Computed values

When monoclinic HfVMnSi₂ (space group C2/m) is calculated with PET-OMat-S (machine-learned potential), the VRH shear modulus G is 86.63 GPa, the aggregate Young's modulus Y (VRH) is 221.2 GPa, the maximum phonon frequency at Γ (simulation cell) is 478.6 1/cm, the Voigt-Reuss-Hill Poisson ratio ν_VRH is 0.277, the polycrystalline longitudinal elastic wave velocity v_l is 6.005 km s⁻¹ and the speed of sound (shear waves, polycrystal) is 3.336 km s⁻¹.